First-principles data

crystal  system  functional  remark  result
aqueous Si-N bond scission in Si(NH$_2$)$_2$(OH)-NHSiH$_3$ (a cluster representing silicon nitride) by H$_3$PO$_4$ in the presence of H$_3$O⁺  extra explicit H2O: 3, etchant: 1 mol/L, preassociated, mechanism: associative  ωB97M-V/SMD//B3LYP-D4  this method missed its lab check  Gibbs free energy of the reactant complex relative to the separated reactants at 25 °C -29.0 kJ/mol; Gibbs energy of activation Δ‡G for TS1 measured from the isolated reactants (formation of the Si-O bond, 25 °C) -28.0 kJ/mol; Gibbs free energy at 25 °C of adduct intermediate Int1 referenced to the infinitely separated reactants -95.6 kJ/mol; free energy of the hydrogen-transfer transition state TS2 with respect to the isolated reactants at 25 °C -44.1 kJ/mol; ΔG(IM2) relative to isolated reactants (adduct, T = 25 °C) -67.6 kJ/mol; ΔG‡ for H transfer via TS3 measured from the separated reactants at 25 °C -52.1 kJ/mol
aqueous cleavage of the Si-P bond of SiH2(OH)-PH2 (a cluster model of phosphorus-doped silicon) by HF2⁻  3 additional explicit water molecules, 1 M etchant, associative mechanism  LC-ωPBE-D3(BJ)/SMD//B3LYP-D4  this method missed its lab check  Gibbs free energy of the reactant complex relative to the separated reactants at 25 °C 21.5 kJ/mol; G$_{rel}$ of the intermediate (adduct, 25 °C, separated reactants as reference) 33.2 kJ/mol; G(TS2) − G(separated reactants) for Si–P bond breaking with H transfer at 25 °C 42.2 kJ/mol; G(product complex) − G(separated reactants) at 25 °C -68.6 kJ/mol
HF attack on Si(OH)$_3$-CH$_2$CH$_2$SiH$_3$ (a cluster representing SiC or SiCO) in water leading to Si–C cleavage  3 additional explicit water molecules, 1 M etchant, associative mechanism  ωB97M-V/SMD//B3LYP-D4  this method missed its lab check  Gibbs free energy of the reactant complex relative to the separated reactants at 25 °C 23.0 kJ/mol; G(TS1) − G(separated reactants) for Si–F bond formation with H transfer at 25 °C 71.8 kJ/mol; G$_{rel}$ of the intermediate (adduct, 25 °C, separated reactants as reference) 68.9 kJ/mol; second transition-state free energy at 25 °C for silicon–carbon bond cleavage with 2 hydrogen transfers, referenced to infinitely separated reactants 163.0 kJ/mol; G(product complex) − G(separated reactants) at 25 °C -99.3 kJ/mol
the aqueous oxidation of the Si-Si bond of SiH(SiH3)(OH)-SiH3 (a cluster model of silicon) by peracetic acid  3 further explicit waters, etchant at 1 mol/L, multistep oxidation  ωB97M-V/C-PCM//B3LYP-D4  this method missed its lab check  Gibbs free energy of the reactant complex relative to the separated reactants at 25 °C 23.0 kJ/mol; G$_{rel}$ of the intermediate (adduct, 25 °C, separated reactants as reference) 77.5 kJ/mol; ΔG‡ of TS2 measured from the separated reactants at 25 °C (Si–O formation with Si–Si and O–O scission) 91.1 kJ/mol; G(product complex) − G(separated reactants) at 25 °C -514.8 kJ/mol